the gas-phase dissociative electron attachment e⁻ + FeCpEt(CO) → FeCp(CO)⁻ + C2H5 by B2GP-PLYP-D3(BJ)//ωB97X-D3(BJ) (remark: not checked against measurements; a ground state's spin is unsure) -> thermodynamic threshold energy at 0 K 1.67 eV
gas-phase dissociative ionization e⁻ + MeNH2 → CH3⁺ + NH2 + 2 e⁻, parent molecule: methylamine by ωB97M-V//ωB97X-D3(BJ) -> thermodynamic threshold energy at 0 K 13.32 eV
gas-phase ion-pair formation e⁻ + GaCpMe2 → GaMe2⁺ + Cp⁻ + e⁻ by ωB97M-V//ωB97X-D3(BJ) (remark: not checked against measurements) -> thermodynamic threshold energy at 0 K 7.02 eV
gas-phase dissociative electron attachment e⁻ + FNO2 → FNO⁻ (much stretched) + O by PBE0-D3(BJ)//ωB97X-D3(BJ) (remark: not checked against measurements) -> thermodynamic threshold energy at 0 K 1.85 eV
the gas-phase dissociative ionization e⁻ + CHFBr → CHF + Br⁺ + 2 e⁻ by B2GP-PLYP-D3(BJ)//ωB97X-D3(BJ) (remark: not checked against measurements) -> thermodynamic threshold energy at 0 K 14.48 eV
e + BBrI2 → Br + BI2+ + 2e (dissociative ionization, gas phase) by PBE0-D3(BJ)//ωB97X-D3(BJ) (remark: not checked against measurements) -> thermodynamic threshold energy at 0 K 11.02 eV
the gas-phase dissociative electron attachment e⁻ + SiMe2(NMe2)2 → SiMe(NMe2)2⁻ + CH3 by r²SCAN-D4//ωB97X-D3(BJ) (remark: not checked against measurements) -> thermodynamic threshold energy at 0 K 2.80 eV
electron-impact ion-pair formation from gas-phase BCl(AsH3) giving B(AsH3)⁺ and Cl⁻ by PBE0-D3(BJ)//ωB97X-D3(BJ) (remark: not checked against measurements; the neutral has a lower form) -> thermodynamic threshold energy at 0 K 8.28 eV